Simulation summary

HSE06 (partly with r2SCAN force constants) + T-matrix and Boltzmann transport predicts that H on the As site in zinc-blende BAs (1 x 10^20 uncharged defects per cm³, hydrogen relaxed away from the ideal site) (remark: the same calculation in r2SCAN missed its lab check; from a small supercell, whose images affect the defect strongly) has an average inverse relaxation time for phonon-defect scattering at 1.5 THz (mass term only) of 0.19 ns⁻¹, an average inverse relaxation time for phonon-defect scattering at 2 THz (mass term only) of 0.57 ns⁻¹, an average inverse relaxation time for phonon-defect scattering at 3 THz (mass term only) of 2.6 ns⁻¹, an average inverse relaxation time for phonon-defect scattering at 4 THz (mass term only) of 7.9 ns⁻¹, an average inverse relaxation time for phonon-defect scattering at 6 THz (mass term only) of 38 ns⁻¹ and an average inverse relaxation time for phonon-defect scattering at 8 THz (mass term only) of 69 ns⁻¹.
HSE06 (partly with r2SCAN force constants) + T-matrix and Boltzmann transport predicts that Se on the O site in MgO (charge state 0, 1×10²⁰ defects per cm³) (remark: the same calculation in r2SCAN missed its lab check) has an average inverse relaxation time for phonon-defect scattering at 2 THz (mass term only) of 0.73 ns⁻¹, an average inverse relaxation time for phonon-defect scattering at 3 THz (mass term only) of 5.3 ns⁻¹, an average inverse relaxation time for phonon-defect scattering at 4 THz (mass term only) of 31 ns⁻¹, an average inverse relaxation time for phonon-defect scattering at 6 THz (mass term only) of 170 ns⁻¹, an average inverse relaxation time for phonon-defect scattering at 8 THz (mass term only) of 30 ns⁻¹ and an average inverse relaxation time for phonon-defect scattering at 12 THz (mass term only) of 19 ns⁻¹.